Q: What does r2SCAN give for ordered PbSnS₁.₅Se₀.₅ [R3̄m] (ε_[0001] = -3%, uniaxial)?
A: The lattice parameter a is 4.248 Å, the lattice parameter c is 39.97 Å, the density is 6.595 g cm⁻³, the ⟨dNN⟩ is 2.946 Å, the minimum first-shell distance around Se is 2.994 Å and the longest Se bond length in the first coordination shell is 2.994 Å.

Task: estimate the r2SCAN result for Ni₂AuIn₂ [P3m1].
Answer: lattice parameter a 4.303 Å, lattice parameter c 5.253 Å, density 10.72 g cm⁻³ and ⟨dNN⟩ 2.573 Å